Crystal; Space group; Case; Method; Remark; Result
MgYPd2; P4/mmm; -; DFT-HSE06; -; theoretical E_gap 0.00 eV
Y3CoTe; P21/m; -; DFT-r2SCAN; -; "unit cell dimension a 8.148 Å; b lattice parameter 3.901 Å; c-axis length 8.513 Å; density ρ 5.785 g/cm³; avg. NN distance rNN 2.858 Å; conventional unit-cell parameter β 105.9 deg"
InBiO₂; R-3m; -; OFR2; -; mean density of states in a window of roughly ±0.4 eV centred on EF 0.137 states/eV per atom
V₃Ag₂SbS₆; P31m; -; DFT (LDA); -; mean density of states in a window of roughly ±0.4 eV centred on EF 0.538 states/eV per atom
VMo2S4; P-1; Ti substituting for V, 1 in 4; DFT-PBEsol; -; "degree of spin polarisation around EF -4.98 %; total spin moment ms of the cell 1.5 Bohr magnetons; maximum local spin moment 1.400 Bohr magnetons"
Nb₂CuZn₃; P6₃/mmc; -; N12; -; mean density of states in a window of roughly ±0.4 eV centred on EF 0.894 states/eV per atom
FeCo₆Pd(11-20) slab; P3m1; 6.3 Å thin film; HSE12; -; theoretical E_gap 0.00 eV
Ti₅Cu₃Al₂; P3m1; neutral point defect V_Al (site 1 of 2), 40-atom cell, chemical potentials of the pure elements; DFT-PBEsol; -; formation energy E_f 2.22 eV
MgCd2STe2; Cm; I substituting for Te (next to 2 Cd and 2 Mg), 1 in 12; DFT-r2SCAN; -; "theoretical largest spacing between adjacent energy levels near the Fermi level 1.493 eV; theoretical E_LUMO − E_HOMO 0.000 eV"
ordered Zn₂MgIn₀.₂₅Ga₀.₇₅; P-1; -; PET-OMAD-S (machine-learned potential); -; bulk modulus 50 GPa
Ni4Mn3Fe; I4/mmm; -; PET-OMat-S (machine-learned potential); doubtful: it relaxed to a cell whose proportions differ from the given one's by over 8%; bulk modulus 138 GPa
high-pressure clinoenstatite (magnesium metasilicate); C2/c; point defect C_Si, site fraction 1/8; DFT-HSE06; -; "unit cell dimension a 9.380 Å; b lattice parameter 8.824 Å; c-axis length 4.969 Å; average distance from the dopant site to its 4 nearest neighbors 1.413 Å; change in cell volume per atom -1.886 %"